Computed values

Calculations on the (100) face of δ′-Ti2N (10.3 Å thick layer) with PW91 yield a DOS at EF of 0.790 states/eV per atom.
Calculations on a sheet of SnCuO2 (P4mm) (1 layer) with LDA (remark: doubtful) yield a DOS at EF of 0.247 states/eV per atom.
Calculations on the (110) face of C11b MoSi2 (9.0 Å thick layer) with PBEsol yield a DOS at EF of 0.365 states/eV per atom.
Calculations on the (0001) face of trigonal RuCo2 (P-3m1, No. 164) (6.1 Å thick layer) with LDA (remark: not the ground state) yield a DOS at EF of 1.298 states/eV per atom, a spin polarization near the Fermi level of -21.53 % and a largest local spin magnetic moment μ_spin of 1.159 Bohr magnetons.